Computed values

We ran PBE0-D3(BJ)//ωB97X-D3(BJ) on gaseous Ir(NH2) (name: amidoiridium) (remark: not checked against measurements) and found that its IP_ad is 7.97 eV, its vertical first electron affinity is 0.79 eV, its EA_ad is 0.92 eV and its anion VDE is 1.09 eV.
We ran PBEsol ΔSCF on r2SCAN+rVV10 geometries on an N atom (bonded to H, N and C) of gaseous tert-butylhydrazine (tBuNHNH2) (isolated molecule) and found that its N 1s ionization potential (IP, relative to vacuum, aligned to one experimental line) is 405.23 eV and its nitrogen 1s core-electron binding energy shift (ΔCEBE) from N bonded to 3 H in gaseous NH$_3$ is -0.29 eV.
When the reaction Ru(tmm)(CO)3 → C7H5O3Ru* + H* (by C-H scission; Ru(tmm)(CO)3 = tricarbonyl(trimethylenemethane)ruthenium) at a full inhibitor layer of (dimethylamino)trimethylsilane (bound by SiMe3(NMe2) → SiC5H14N* + ½ H2; 1.9 per nm²) on bare ruthenium(0001) (1.57 nm² surface unit cell, gas-phase pressure of 10 Pa) is calculated with transition-state theory on rev-vdW-DF2//r2SCAN+rVV10 (remark: not checked against measurements; from a constrained structure, not a true saddle; the inhibitors move aside, over an unknown barrier; the rate leaves out the wait in a deeper state, so may be far too fast; the top may be a constrained point on the way into the layer; with estimated vibrations), the common logarithm of the forward reaction rate coefficient (per second, from the adsorbed state) at 250 °C is 1.2.
We ran optB88-vdW//rev-vdW-DF2 on the reaction Mo(CH2CHCH2)Cp(CO)2* + O* → MoCp(CO)2* + CH2CH(CH2)O* on Mo(110) (remark: the same calculation in rev-vdW-DF2 missed its lab check; only an estimate, as no saddle converged) and found that its reaction barrier referenced to the separately adsorbed reactants is 1.39 eV.
We ran r2SCAN+rVV10 on TaBr$_5$ adsorbate on the clean (111) surface of copper (non-dissociative adsorption, θ = 1.14 nm⁻²) and found that its surface preparation energy (distortion to the adsorption geometry) is 0.13 eV, its E(adsorbate in adsorbed geometry) − E(relaxed free adsorbate) is 1.98 eV, its interaction energy (E$_{int}$) of the distorted fragments, adsorbate and surface is -4.46 eV, its E$_c$^nl contribution to E$_{ads}$ is -0.96 eV, its zero-point energy change upon adsorption (ΔZPE) is 0.00 eV and its harmonic wavenumber of the highest-frequency adsorbate mode is 238 cm^-1.
When the gas-phase dissociation GeCl(OMe) → Ge(OMe) + Cl is calculated with B2GP-PLYP-D3(BJ)//ωB97X-D3(BJ) (remark: not checked against measurements), the 0 K bond dissociation energy is 4.28 eV.
When the gas-phase reaction YCp2Ph → YCp2 + Ph is calculated with ωB97M-V//PBE0-D3(BJ) (remark: not checked against measurements), the ΔH$_{diss}$(298 K) of the bond is 353.9 kJ mol⁻¹, the reaction Gibbs free energy at 298 K and 1 bar is 302 kJ mol⁻¹, the reaction Gibbs free energy at 500 K and 1 bar is 263 kJ mol⁻¹ and the reaction Gibbs free energy at 700 K and 1 bar is 226 kJ mol⁻¹.
When gaseous Zn(Me-amd) (name: (N,N'-dimethylacetamidinato)zinc) is calculated with B2GP-PLYP-D3(BJ)//ωB97X-D3(BJ) (remark: not checked against measurements), the first vertical ionization energy is 6.75 eV, the IP_ad is 6.50 eV, the vertical first electron affinity is 0.54 eV, the adiabatic EA with rearrangement of the anion is 1.33 eV and the vertical photodetachment energy of the anion in its rearranged form is 2.39 eV.